Simulation summary

According to PBE, tetragonal Na4GeSe4 [P-42_1c] has a magnetic moment of 0.00 μ_B/atom.
According to r2SCAN, orthorhombic YZnAl [Cmcm] has a magnetic moment of 0.00 μ_B/atom.
At the r2SCAN+U level, CdI2-type MnI2 shows a magnetic moment of 0.00 μ_B/atom.
According to r2SCAN+rVV10, AgWF7 [R3] has a magnetic moment of 0.00 μ_B/atom.
According to r2SCAN+rVV10, cubic K2NiHgH6 [Fm-3m] has a magnetic moment of 0.00 μ_B/atom.
At the r2SCAN+rVV10 level, monoclinic TlAuBr2Cl2 [C2/c] shows a magnetic moment of 0.00 μ_B/atom.
At the r2SCAN level, hexagonal LuCd2 [P6/mmm] shows a magnetic moment of 0.00 μ_B/atom.
At the r2SCAN+rVV10 level, monoclinic SnRuS [P2_1/c] shows a magnetic moment of 0.00 μ_B/atom.
According to r2SCAN, monoclinic Ca(OH)Cl·5H2O [C2] has a magnetic moment of 0.00 μ_B/atom.
According to r2SCAN, TlCuCdS2 [I-4m2] has a magnetic moment of 0.00 μ_B/atom.
According to r2SCAN, orthorhombic Sr2BeCrN4 [Cmc2_1] has a magnetic moment of 0.00 μ_B/atom.
At the r2SCAN level, BaSb2O4 [P21] shows a magnetic moment of 0.00 μ_B/atom.
According to r2SCANh, rhombohedral NaTaN2 [R-3m] has a magnetic moment of 0.00 μ_B/atom.
At the r2SCAN+U level, monoclinic MnScTiO4 [C2/c] shows a magnetic moment of 0.00 μ_B/atom.
According to r2SCAN, tetragonal SrLaRu2O6 [I4/mmm] has a magnetic moment of 0.30 μ_B/atom.
At the r2SCAN level, orthorhombic Lu2BiGaO6 [Cmc2_1] shows a magnetic moment of 0.00 μ_B/atom.
At the r2SCAN level, orthorhombic LaTh2FeSb6 [C222] shows a magnetic moment of 0.00 μ_B/atom.
According to r2SCAN+rVV10, CuC3Te [P-3m1] has a magnetic moment of 0.00 μ_B/atom.
At the r2SCAN+U+rVV10 level, CaMnInO4 [Imma] shows a magnetic moment of 0.00 μ_B/atom.
At the r2SCAN+rVV10 level, tetragonal BaHgSiTe4 [I-4] shows a magnetic moment of 0.00 μ_B/atom.
According to r2SCAN, CsKYTaO5 [P4/n] has a magnetic moment of 0.00 μ_B/atom.
At the r2SCAN level, NiPdO2 [R-3m] (remark: the magnetic order is undecided) shows a magnetic moment of 0.26 μ_B/atom.
According to r2SCAN+rVV10, MgHgTe2 [Pmc21] has a magnetic moment of 0.00 μ_B/atom.
At the PBE level, rhombohedral TlAsS2 [R-3m] shows a magnetic moment of 0.00 μ_B/atom.
According to HSEsol, Cd2GeS4 [I-4] has a magnetic moment of 0.00 μ_B/atom.
According to r2SCAN+rVV10, LaFeBr [P-3m1] (remark: the magnetic order is undecided) has a magnetic moment of 0.50 μ_B/atom.
According to r2SCAN+U, triclinic Mn2VO6 [P1] (remark: the magnetic order is undecided) has a magnetic moment of 0.00 μ_B/atom.
According to r2SCAN+U, trigonal Na2BaMn(PO4)2 [P-3m1] (remark: the magnetic order is undecided) has a magnetic moment of 0.00 μ_B/atom.
According to r2SCAN+rVV10, BiAl2AsO6 [R3] has a magnetic moment of 0.00 μ_B/atom.
According to HSE06, orthorhombic CaHfF6 [Cmcm] has a magnetic moment of 0.00 μ_B/atom.
According to PBE, delafossite CuCoO2 [R-3m] has a magnetic moment of 0.00 μ_B/atom.
At the PBE level, monoclinic BaSr2Mg3Ge3 [P2_1/m] shows a magnetic moment of 0.00 μ_B/atom.